Calculated properties

monoclinic K$_4$H$_2$O$_2$BrCl in Pm
functional: vdW-DF-C09
cell volume per atom: 21 Å³/atom

ZrRu2In in Fm-3m
functional: DFT-LDA
lowest Γ-point phonon frequency excluding acoustic modes (imaginary reported as negative): 154.1 cm-1